Calculated properties

compound & symmetry & case & functional & result & experiment \\
\hline
orthorhombic Al₄P₂AsSb & Pmm2, orthorhombic & - & DFT (PBEsol) & harmonic mean of the directional hole effective masses 0.360 m_0; G_VRH 38.86 GPa; Young's modulus (Voigt–Reuss–Hill average) 98.99 GPa; Γ-point frequency of the computational cell's topmost phonon branch 399.0 cm^-1; VRH Poisson's ratio 0.274; estimated Vickers hardness (empirical correlation) 5.868 GPa & - \\
AlGaTe2 & Cm & - & PET-MAD-S 1.6+D3(BJ) (machine-learned potential) & B0 20 GPa & - \\
cubic InPdNiSc & F4̄3m, cubic & - & HSE06 hybrid DFT & B0 127 GPa & - \\
cubic diamond (carbon) & - & +2.25% shear, axes [001] and [110] & HISS & calculated direct gap Eg,dir 7.471 eV; E_strain 5.597 meV atom⁻¹; shearing stress (τ) 14.52 GPa & unstrained C (diamond, Fd-3m): smallest direct gap = 7.4 eV (single crystal, 300 K, type IIa, optical) \\
Ca2MgS3 & P-3m1 & - & HSE06 hybrid DFT & calculated direct gap Eg,dir 4.460 eV & - \\
cubic Cu₄ZrMg₃ & Im3̄m, cubic & - & DFT (PBEsol) & V/N 15.7 Å³ per atom & - \\
tetragonal strontium aluminum niobate & P4/mmm, tetragonal & - & optB86b-vdW & calculated VBM–CBM gap 0.66 eV & - \\
monoclinic Al₃InP₂Sb₂ & C2, monoclinic & - & DFT-LDA & harmonic mean of the directional hole effective masses 0.236 m_0 & - \\